Computed values

Task: estimate the r2SCAN on HSE06 geometries result for a defect pair of a Nb-on-Hf substitution and a S-on-O substitution in monoclinic HfO2 (P2_1/c, #14) (charge -1, spin 1, on the O site with 3 Hf at a mean 2.08 Å, about C1 symmetry, nucleus: Nb with 6 O at 2.16 to 2.25 Å and 1 S at 2.34 Å, part of the defect and with the most spin) (remark: transition-metal guests' couplings missed their lab check; the orbital term is left out, and may be large; in a test radical the isotropic part was over 25% off the all-electron value).
Answer: axial part (A∥ − A_iso)/2 of the niobium-93 hyperfine tensor 22.2 MHz

Task: estimate the r2SCAN on HSE06 geometries result for a defect pair of a F-on-O substitution and a Nb-on-Zr substitution in monoclinic ZrO2 (P2_1/c, #14) (charge 0, spin 1, on the O site with 3 Zr at a mean 2.09 Å, about C1 symmetry, nucleus: Nb with 6 O at 2.09 to 2.28 Å and 1 F at 2.22 Å, part of the defect and with the most spin) (remark: transition-metal guests' couplings missed their lab check; the orbital term is left out, and may be large; in a test radical the isotropic part was over 25% off the all-electron value).
Answer: axial part (A∥ − A_iso)/2 of the niobium-93 hyperfine tensor -22.4 MHz